Calculated properties

AlCl3 on clean Ir(111), molecular adsorption, coverage 0.98 nm⁻² by r²SCAN+rVV10 (remark: this method missed its lab check) → E(adsorbate/surface) − E(surface) − ½E(Al2Cl6) -1.55 eV
sapphire (aluminium oxide), Al-site C paired with an Al monovacancy, charge +2, spin 2, about C1 symmetry, nucleus: Al with 6 O at 1.82 to 2.05 Å, 1.89 Å from the atom with the most spin by PBEsol on HSE06 geometries (remark: the ground state is unsure) → ²⁷Al nuclear quadrupole coupling constant (NQCC) -3.64 MHz, site spin magnetisation (Voronoi-cell integration) -0.004 electrons
SiO2, recoiling Si atom, α-quartz structure, bonded to 4 O, 180-atom cell at 0 K, kicked about 3° off the line of one of its bonds, away from that neighbour, 66° from pointing at a bonded neighbour, 68° from the c axis, on a line that passes 1.4 Å from the Si atom 4.7 Å ahead, one trajectory after a recoil of 39.1 eV by r²SCAN molecular dynamics → E_kin of the PKA at 37.21 fs 3.45 eV, E_kin of the PKA at 55.77 fs 2.30 eV, E_kin of the PKA at 81.69 fs 0.45 eV, E_kin of the PKA at 123.84 fs 0.18 eV, E_kin of the PKA at 186.12 fs 0.33 eV, E_kin of the PKA at 276.51 fs 0.14 eV
aqueous half-reaction [VO2Cl2]⁻ + H2O + H⁺ + e⁻ ⇌ [VOCl2(OH)(H2O)]⁻ by ωB97M-V/SMD//B3LYP-D4 with no outer waters (remark: this method missed its lab check; the method's mean absolute error on like measurements is 0.49 V) → standard redox potential (vs. SHE) 0.83 V